Simulation summary

r2SCAN predicts that MgZrAu4 [C2/m] has a (ρλ)_max (worst transport axis) of 23.7 ×10⁻¹⁶ Ω m².
r2SCAN+rVV10 shifted to the HSE06 gap predicts that C3H5Cl3MnN2 [C2/c] has an index of refraction along b at a wavelength of 589 nm of 1.69, a n (E ∥ c, λ = 589 nm) of 1.76 and a refractive index at 589 nm normal to the bc plane of 1.79.
r2SCAN predicts that La9N2Sn3 [P-3m1] has a spin contribution to the total magnetic moment with SOC of 3.17 μB per formula unit.
r2SCAN predicts that CrH7K3 [Fmm2] has an average net Bader charge per K atom of 0.81 e, an average net Bader charge per Cr atom of 1.26 e and an average net Bader charge per H atom of -0.53 e.